DFT results

With HSEsol, we obtain for Ni2LaAs2 in I4/mmm (+1.5% biaxial strain in the (001) plane) a volume of 16.7 Å³/atom.

With HSE06, we obtain for ZrSc2In2 in I4/mmm a formation energy of -0.15 eV/atom.